| formula | system | method | remark | peak total electron-impact ionisation cross-section [Å²] |
|---|---|---|---|---|
| gaseous Zn(OH)2 | name: dihydroxozinc | binary-encounter-Bethe (BEB) theory on G0W0 levels//ωB97X-D3(BJ) | this method missed its lab check | 7.04 |